Calculated properties

Within ΔSCF with r²SCAN, the substitutional carbon–oxygen defect (C at B(0,0), B(1,1), N(-1,-1), N(0,0), N(1,1) and O at N(-1,0)) in hexagonal boron nitride strained by (+1.7, +1.7)% is found to have an excitation energy of the triplet state of 2.48 eV.